Computed values

The band of the twist of BH2 bonded to two Si (one mode per cell) at the reacting site after the step BH3(g) + H* → BH2* + H2(g) (at a surface Si atom) on H-covered Si(001)-2×1 (2.4 nm² cell) was studied in r²SCAN+rVV10 (remark: the product may have lower forms), where its harmonic wavenumber equals 678 cm-1 and its harmonic wavenumber with D in place of H equals 505 cm-1.
Within r²SCAN+rVV10, the band of the torsion of CH3 bonded to N (mixed with the rock of CH3 bonded to N; one mode per cell) at the reacting site before the step O-H* + O-Hf(C5H5)(NMe2)2* → (O)2Hf(C5H5)(NMe2)* + HNMe2 (earlier: HfCp(NMe2)3 binds at O-H and loses NMe2 as HNMe2) on SiO2 (amorphous, surface OH: 4.1 nm⁻²) (1.5 nm² cell) (remark: such values missed their lab check in r2SCAN+rVV10; one small patch, and a learned potential made the glass) is found to have a harmonic wavenumber of 341 cm-1 and a harmonic wavenumber with D in place of H of 299 cm-1.